According to G0W0 with the Bethe-Salpeter equation (from r2SCAN), triclinic In2 O5 P1 (space group P-1, triclinic) has a lowest zero-momentum exciton energy E_X (G0W0/BSE) of 3.73 eV and a computed binding energy of the exciton associated with the optical gap of 0.53 eV.

According to DFT-HSE06, monoclinic Ni5 O6 (space group C2/m, monoclinic) has a computed direct gap E_g^dir of 2.20 eV, a ρ of 6.15 g/cc and an energy above the convex hull of competing phases of 76 meV atom⁻¹.

At the r2SCAN+DMFT at 600 K with a fixed double counting level, tetragonal Nb3 P1 (space group I-4, tetragonal) shows a magnetic-ion contribution to the states at the poorer edge of the DMFT gap (0 if there is no gap or a wide band sets it) of 0.00 %.

At the DFT-r2SCAN level, the orthorhombic Au1 Ba1 N1 Sr1(150) surface (space group Cmcm, orthorhombic) shows a γ_surf of 0.51 J/m².

At the DFT-r2SCAN level, Zr2Zn2Al (space group P4/mbm) shows a heat of formation of -0.41 eV per atom.

According to DFT-r2SCAN, hexagonal Ba1 K1 P1 (space group P-62m, hexagonal) has a G of 14 GPa and a modulus of elasticity of 37 GPa.

At the DFT-r2SCAN level, Ni23B6 (space group Fm-3m) shows a heat of formation of -0.17 eV per atom.

According to DFT-r2SCAN, the tetragonal Nb1 Ti2 Tl1(001) surface (space group P4/mmm, tetragonal) has a γ_surf of 1.49 J/m².

At the DFT-HSE06 level, Na2B2Se7 (space group C2/c) shows a computed direct gap E_g^dir of 2.59 eV.

At the a photovoltaic cell's simulation (drift-diffusion, with HSE06's gap and AMSET on r2SCAN's bands) level, BaSiP2 (space group I-42d) (light: 638, lifetime: 1, gap: HSE06, bands: semilocal) shows an optical-to-electrical conversion efficiency under 638 nm laser irradiation of 10.2 %, an open-circuit photovoltage under laser excitation at 638 nm of 0.96 V, an I_sc per watt of incident laser power at 638 nm of 172 mA/W and a FF (laser, λ = 638 nm) of 62 %.

According to DFT-r2SCAN, CdAl4P4Se (space group R3m) has a magnetic moment of 0.00 μB/atom.

At the r2SCAN+U level, orthorhombic As1 Fe1 O3 (space group Pnma, orthorhombic) shows a computed direct gap E_g^dir of 1.13 eV.